Calculated properties

Crystal; Symmetry; Method; Result
CrAsS; P21/c; DFT (r2SCAN); "density 4.91 g/cm³; cohesive energy 3.70 eV/atom"
Na2IrF6; P-31m; DFT (r2SCAN); magnetic moment 0.00 μB/atom
ScCuSrSe3; P21/m; DD-r2SCANH with spin-orbit coupling; excess of the least direct gap over the band gap by DD-r2SCANH 0.04 eV
CoV2B2H; P4/mbm; DFT (r2SCAN); volume 8.0 Å³/atom
GaZn3Ba2; P6/mmm; DFT (r2SCAN); volume 28.7 Å³/atom
Cr2RbF6; P2/m; r2SCAN+U; formation energy -2.98 eV/atom
MnOF; P41212; hybrid DFT (HSE06); formation energy -2.27 eV/atom
FeK2IO6; P-31c; DFT (r2SCAN); "largest atomic moment 3.91 μB; magnetisation 0.00 T; lead of parallel spins over the best other order -12 meV per magnetic atom"